r2SCAN+SOC run on La2PtNiZn4 in Amm2 finished: density of states within about 0.2 eV of the Fermi level = 0.438 states/eV per atom
PBEsol run on VNb2 in I4/mmm finished: density of states within about 0.2 eV of the Fermi level = 1.533 states/eV per atom, mean Fermi velocity = 3.997 10⁵ m/s
LDA run on Pt6SiGe3 in C2/m, ε = +1.6% along [100], all other strain components zero finished: density of states within about 0.2 eV of the Fermi level = 0.386 states/eV per atom
HSE06 run on MoRuIrO6 in P3m1, +0.5% biaxial strain in the (0001) plane finished: density of states within about 0.2 eV of the Fermi level = 0.162 states/eV per atom, spin polarisation near the Fermi level = 22.24 %, largest spin moment on one atom = 1.401 μB, energy relative to the unstrained cell = 0.935 meV/atom, mean in-plane stress, positive in tension = 3.080 GPa
PBEsol+SOC run on PrPt5 in P6/mmm finished: density of states within about 0.2 eV of the Fermi level = 1.997 states/eV per atom, largest spin moment on one atom = 1.813 μB, largest orbital moment on one atom, in size = 1.911 μB
r2SCAN+SOC run on AuCu5Sn2 in I4/mmm, keeping the AuCu5Ga2 lattice finished: density of states within about 0.2 eV of the Fermi level = 0.248 states/eV per atom
BLYP run on TiMoRh3Co3 in P-4m2 finished: density of states within about 0.2 eV of the Fermi level = 0.893 states/eV per atom
MN12-SX run on Ir3Zn in P4/mmm finished: density of states within about 0.2 eV of the Fermi level = 0.461 states/eV per atom, mean Fermi velocity = 7.345 10⁵ m/s
r2SCAN+D3(BJ) run on nickel monotelluride in R-3m, ε_[1-100] = -2%, uniaxial finished: density of states within about 0.2 eV of the Fermi level = 0.648 states/eV per atom, mean Fermi velocity = 5.199 10⁵ m/s, energy relative to the unstrained cell = 2.085 meV/atom, uniaxial stress, positive in tension = -1.610 GPa
r2SCAN+rVV10 run on MoPt3 in Pmmm finished: density of states within about 0.2 eV of the Fermi level = 0.671 states/eV per atom, mean Fermi velocity = 5.696 10⁵ m/s
HSE06 run on YZn2Ga2 in I4/mmm finished: density of states within about 0.2 eV of the Fermi level = 0.174 states/eV per atom
WC run on NbHf2SiC4 in P3m1, keeping the NbTi2SiC4 lattice finished: density of states within about 0.2 eV of the Fermi level = 0.361 states/eV per atom
AM05 run on SnSi3 in Cmcm, -3% biaxial strain in the (001) plane finished: density of states within about 0.2 eV of the Fermi level = 0.111 states/eV per atom
LDA run on V5Cu in Cmmm finished: density of states within about 0.2 eV of the Fermi level = 1.202 states/eV per atom
rSCAN run on HfV2N in P4/nmm, keeping the TiV2N lattice finished: density of states within about 0.2 eV of the Fermi level = 0.849 states/eV per atom
HSE06 run on Pt2Mo-type VNi2 in Immm, under biaxial strain of -0.8% in the (010) plane finished: density of states within about 0.2 eV of the Fermi level = 0.591 states/eV per atom, mean Fermi velocity = 5.103 10⁵ m/s, energy relative to the unstrained cell = 1.086 meV/atom, mean in-plane stress, positive in tension = -1.904 GPa
BEEF-vdW run on TaBS in R-3m finished: density of states within about 0.2 eV of the Fermi level = 0.172 states/eV per atom
PBEsol run on Ti2Ge in I4/mmm finished: density of states within about 0.2 eV of the Fermi level = 0.680 states/eV per atom, mean Fermi velocity = 2.256 10⁵ m/s, Drude plasma energy (mean over directions) = 2.584 eV, Drude plasma energy (in the basal plane) = 2.211 eV, Drude plasma energy (along c) = 3.201 eV, resistivity times mean free path, ρλ (mean over directions) = 21.68 10⁻¹⁶ Ω m²
PBEsol run on Ga3Al2P3Sb2 in R3m finished: density of states within about 0.2 eV of the Fermi level = 0.032 states/eV per atom, shear modulus (Hill average) = 37.56 GPa, Young's modulus (Hill average) = 95.02 GPa, elastic constant C11 = 121.0 GPa, elastic constant C12 = 42.99 GPa, elastic constant C13 = 34.63 GPa
r2SCAN+D3(BJ) run on PtSeTe in C2/m, sheared by +0.75% between the [010] and [001] axes finished: density of states within about 0.2 eV of the Fermi level = 0.334 states/eV per atom, energy relative to the unstrained cell = 0.229 meV/atom, shear stress = 0.415 GPa
vdW-DF-cx run on RuCuZn in P4/nmm, keeping the RuCuAl lattice finished: density of states within about 0.2 eV of the Fermi level = 0.298 states/eV per atom
vdW-DF3-opt1 run on RuRhGa2 in P4/mmm finished: density of states within about 0.2 eV of the Fermi level = 0.367 states/eV per atom, mean Fermi velocity = 5.956 10⁵ m/s
MVS run on TaNi5 in F-43m, ε = +2.4% along [111], all other strain components zero finished: density of states within about 0.2 eV of the Fermi level = 0.784 states/eV per atom
WC run on molybdenum diarsenide in C2/m, sheared by +6.75% between the [001] and [010] axes finished: density of states within about 0.2 eV of the Fermi level = 0.341 states/eV per atom